{"formula": "InGaZnO4 in a low-density amorphous state at 4.75 g/cm³", "case": "Ga atom (bonded to 4 O; 3.99 Å from the defect) at interstitial H (charge +1; as a hydroxyl; nearest metals Ga at 2.4 Å, Ga at 2.6 Å, Zn at 2.7 Å, Zn at 2.9 Å and In at 3.2 Å)", "xc": "DFT-r2SCAN", "remark": "not checked against measurements; a learned potential made the glass; without the cell's charged background, about 0.2 eV higher per unit of positive charge; with the core hole its sign may differ", "initial-state Ga 1s binding-energy shift (relative to its element's mean in the defect-free film) [eV]": 0.83, "initial-state Ga 1s binding-energy shift (relative to the same atom without the defect) [eV]": 0.13}
{"formula": "CH2OH adsorbate on a Ni/Si-terminated NiSi(010) slab (bulk axes b < a < c)", "xc": "r2SCAN+rVV10//rev-vdW-DF2", "remark": "the same calculation in rev-vdW-DF2 missed its lab check", "formation energy (against CH4(g), H2O(g) and H2(g)) [eV]": 0.20}
{"formula": "gas-phase reaction AlMe2(StBu) → AlMe2 + StBu", "xc": "a collision-limit estimate on ωB97M-V//PBE0-D3(BJ)", "remark": "not checked against measurements", "log10 of an upper bound on the high-pressure rate constant in s⁻¹ (200 °C)": -24.5, "log10 of an upper bound on the high-pressure rate constant in s⁻¹ (300 °C)": -16.9, "log10 of an upper bound on the high-pressure rate constant in s⁻¹ (400 °C)": -11.5}
{"formula": "bare Si(100) p(2×2) surface with tilted dimers", "case": "surface Si atom (bonded to 3 Si, and to Ti of the adsorbate; 0.1 Å below the adsorbate-free surface's top heavy atom; one of 2 alike) beside intact adsorbed Ti(OMe)4, coverage 0.85 per nm²", "xc": "r2SCAN+rVV10", "shortest bond length Si-Si [Å]": 2.35, "longest bond length Si-Si [Å]": 2.38, "bond length Si-Ti (to the adsorbate) [Å]": 3.08}
{"formula": "pair of neutral Ni and Bi atoms in vacuum", "case": "lowest electronic state found, relative to the separate atoms", "xc": "scalar-relativistic LDA", "remark": "not checked against measurements; lacks spin-orbit coupling, which matters here", "interaction energy (1.6 Å apart) [eV]": 8.805, "interaction energy (1.8 Å apart) [eV]": 0.740, "interaction energy (2 Å apart) [eV]": -2.332, "interaction energy (2.2 Å apart) [eV]": -3.236}
{"formula": "the reaction SiOCH3* → CH3O* + Si* on Si-terminated HfSi(210) (axes b < c < a)", "xc": "r2SCAN+rVV10//rev-vdW-DF2", "remark": "the same calculation in rev-vdW-DF2 missed its lab check", "activation barrier from the adsorbed reactant [eV]": 0.50}
{"formula": "alpha-quartz SiO2", "sg": "P3221", "case": "Sn on Si's site next to a vacancy of O, charge +1, spin 1/2, about C1 symmetry, nucleus: Si with 4 O at 1.60 to 1.62 Å, 3.31 Å from the atom with the most spin", "xc": "PBEsol on HSE06 geometries", "remark": "this charge is never the stable one", "net spin on the atom (in its Voronoi cell) [electrons]": 0.008}
{"formula": "gas-phase ion-pair formation e⁻ + SiHMe → SiMe⁺ + H⁻ + e⁻", "xc": "ωB97M-V//ωB97X-D3(BJ)", "remark": "not checked against measurements", "thermochemical threshold energy at 0 K [eV]": 9.29}
{"formula": "rs-AlN with 41.7 cation% Er", "case": "stress-free, one quasi-random Al28Er20N48 cell", "xc": "r2SCAN+rVV10", "remark": "not checked against measurements", "lattice constant a [Å]": 4.497}
{"formula": "amorphous oxide of In and Zn in the atomic ratio 1:1", "case": "O atom (neighbours Zn at 2.04 Å (which has 4 O), In at 2.07 Å (5 O), In at 2.14 Å (5 O), In at 2.28 Å (6 O)), defect-free, quenched sample 3, 1 eV broadening, energy scale calibrated to ZnO's measured peak", "xc": "LAK with a full core hole on r2SCAN geometries", "remark": "such values missed their lab check; a learned potential made the glass", "onset of the O K-edge absorption (where the cross-section reaches 0.25 Mb) [eV]": 531.72, "centroid of the O K-edge absorption (over 528 to 548 eV) [eV]": 538.22, "peak energy of the O K-edge absorption (1st of 2 peaks) [eV]": 534.2, "peak energy of the O K-edge absorption (2nd of 2 peaks) [eV]": 538.2}
{"formula": "Si-terminated Mo3Si(110) slab with Ti substituted at one Si site 3.2 Å below the surface", "xc": "BEEF-vdW on rescaled rev-vdW-DF2 geometries", "remark": "the same calculation in rev-vdW-DF2 missed its lab check on pure metals", "substitution energy (Ti taken from solid Ti, Si returned to solid Si) [eV]": 1.07}
{"formula": "rutile-type TiO2 with 6 Ge substituted for Ti per 8 formula units", "case": "one quasi-random cell, stress-free, space group Imm2", "xc": "DFT-PBEsol", "remark": "not checked against measurements", "lowest zone-center optical phonon (24-atom cell, no LO-TO splitting) [cm-1]": 30, "highest zone-center optical phonon (24-atom cell, no LO-TO splitting) [cm-1]": 820}
{"formula": "the gas-phase dissociative electron attachment e⁻ + Ta(NtBu)(NEt2) → Ta(NEt2) + NtBu⁻", "xc": "r2SCAN-D4//ωB97X-D3(BJ)", "remark": "not checked against measurements", "thermochemical threshold energy at 0 K [eV]": 5.52}
{"formula": "dissociation of adsorbed H2O into adsorbed OH and H on Mo(111)", "xc": "rev-vdW-DF2", "remark": "not checked against measurements", "reaction energy (each species adsorbed separately) [eV]": -1.06}
{"formula": "reaction ring-C6* → chain-C6* on Si-terminated IrSi(011) (axes b < a < c)", "case": "chain-C6: a chain of bare carbon atoms, ring-C6: a ring of bare carbon atoms", "xc": "harmonic transition-state theory on RPBE//rev-vdW-DF2", "log10 of the forward rate constant in s⁻¹ (200 °C)": 5.1, "log10 of the forward rate constant in s⁻¹ (300 °C)": 6.7, "log10 of the forward rate constant in s⁻¹ (400 °C)": 7.7, "log10 of the backward rate constant in s⁻¹ (300 °C)": -0.2}
{"formula": "SiO2 glass with six Si atoms per OH group (represented by Si36O75H6)", "case": "reaction Si-O + H2O → Si-OH + H-O of one molecule with one Si-O bond, at one 1.62 Å bond picked for a low product, with the attacked Si bonded to 4 O, and the leaving O to 2 Si at an angle of 152° to the bond, in the product", "xc": "r2SCAN+rVV10", "remark": "the glass is a bond-switching model", "distance from the attacked Si to the leaving O [Å]": 3.74, "distance from the attacked Si to the molecule's O [Å]": 1.63, "distance from the molecule's O to the transferred H [Å]": 1.58, "distance from the leaving O to the transferred H [Å]": 0.99}
{"formula": "C2H5/NbSi2(10-12) (Si-terminated)", "xc": "r2SCAN+rVV10//rev-vdW-DF2", "remark": "the same calculation in rev-vdW-DF2 missed its lab check", "formation energy (against CH4(g) and H2(g)) [eV]": 0.53}
{"formula": "dissociation of adsorbed CHOH into adsorbed COH and H on Mo/N-terminated β-Mo2N(001)", "xc": "harmonic transition-state theory on optB88-vdW//rev-vdW-DF2", "remark": "the same calculation in rev-vdW-DF2 missed its lab check on barriers; only an estimate, as no saddle converged", "log10 of the backward rate constant in s⁻¹ (300 °C, per site at unit coverages)": 5.6}
{"formula": "o-HfO2", "sg": "Pca2_1", "case": "Ba_Hf", "xc": "DFT-r2SCAN", "distance from the Ba atom to its nearest neighbour, O (charge 0) [Å]": 2.32, "displacement of the Ba atom from the lattice site (charge 0) [Å]": 0.23, "distance from the Ba atom to its nearest neighbour, O (charge -1) [Å]": 2.33, "displacement of the Ba atom from the lattice site (charge -1) [Å]": 0.24, "distance from the Ba atom to its nearest neighbour, O (charge -2) [Å]": 2.32, "displacement of the Ba atom from the lattice site (charge -2) [Å]": 0.17}
{"formula": "η-AuSn4", "sg": "Ccce", "case": "r2SCAN structure, axes c < a < b", "xc": "r2SCAN+SOC + Boltzmann transport with a constant mean free path", "remark": "the same calculation in r2SCAN missed its lab check", "ordinary weak-field Hall coefficient at 295 K (negative if electron-like) (field along a) [×10⁻¹⁰ m³/C]": 0.821, "ordinary weak-field Hall coefficient at 295 K (negative if electron-like) (field along b) [×10⁻¹⁰ m³/C]": -1.84, "ordinary weak-field Hall coefficient at 295 K (negative if electron-like) (field along c) [×10⁻¹⁰ m³/C]": -1.63, "ordinary weak-field Hall coefficient at 295 K (negative if electron-like) (averaged over directions) [×10⁻¹⁰ m³/C]": -0.883}
{"formula": "amorphous In-Ga-Zn oxide (In:Ga:Zn = 3:1:2)", "case": "O atom (neighbours Zn at 1.88 Å (which has 4 O), Zn at 1.91 Å (4 O), In at 2.14 Å (6 O)), defect-free, quenched sample 2", "xc": "DFT-r2SCAN", "remark": "not checked against measurements; a learned potential made the glass", "initial-state O 1s binding-energy shift (relative to its element's mean in the defect-free film) [eV]": -0.16}
{"formula": "methylated silica glass (SiCOH) with three Si atoms for every two methyl groups (simulation cell Si27C18O45H54)", "case": "one HF molecule, at one cell's bottleneck, centred 1.94 Å from the nearest atom of the undisturbed glass, closest contact H to O 2.08 Å, at the transition state", "xc": "r2SCAN+rVV10", "remark": "the glass is a bond-switching model; one of the path's saddles is unconfirmed, so the barrier may be too low; a lower path may be missing", "harmonic wavenumber of the guest with the glass held still (highest mode) [cm-1]": 3890, "harmonic wavenumber of the guest with the glass held still (2nd highest mode) [cm-1]": 540, "harmonic wavenumber of the guest with the glass held still (3rd highest mode) [cm-1]": 200, "harmonic wavenumber of the guest with the glass held still (4th highest mode) [cm-1]": 100, "harmonic wavenumber of the guest with the glass held still (5th highest mode) [cm-1]": 90}
{"formula": "amorphous In-Ga-Zn oxide (In:Ga:Zn = 4:2:3)", "case": "O atom (bonded to 1 In, 1 Ga and 1 Zn; 3.32 Å from the defect) at an O vacancy holding one H (charge -1; as H on metal; the missing O was bonded to 2 In and 1 Ga; nearest metals Ga at 1.7 Å, In at 2.1 Å, Zn at 2.7 Å, In at 3.4 Å and Zn at 3.5 Å)", "xc": "HSE06 on r2SCAN geometries", "remark": "such values missed their lab check; a learned potential made the glass; it may ionize in a larger cell; metals trap two of the electrons, and in HSE06 such forms are almost never as stable as charge +1; includes a lasting rearrangement of the glass", "quadrupole coupling C_Q of ¹⁷O [MHz]": 6.68}
{"formula": "RuO4 on CO/Ru(0001) at a precoverage of 5.9 CO/nm²", "case": "1.02 nm² cell", "xc": "optB88-vdW//rev-vdW-DF2", "remark": "the same calculation in rev-vdW-DF2 missed its lab check on clean surfaces; a pose with a barely broken bond is lower; an adsorbed state may be short-lived; it may split as it lands; a ligand has nearly left the adsorbed molecule; it binds differently on the clean surface", "change in adsorption energy from the clean surface (positive if weaker) [eV]": 1.82}